DFT results

1. additional tungsten atom in the amorphous TiO₂ matrix, charge +6, mean over cells: RPA on r2SCAN's orbitals (remark: not checked against measurements; a learned potential made the glass; a saddle is unconfirmed; a lower path may be missing; from 1 of 3 cells) Δ(migration barrier) vs r2SCAN, 10 Å from the lowest-energy site -0.07 eV